Calculated properties

Calculations on HfV$_2$Si [Fm-3m, No. 225] with revPBE (remark: doubtful) yield a density of electronic states g(E) within roughly 0.2 eV on either side of the Fermi level of 0.957 states/eV per atom and a Fermi velocity averaged over the Fermi surface of 1.917 10⁵ m/s.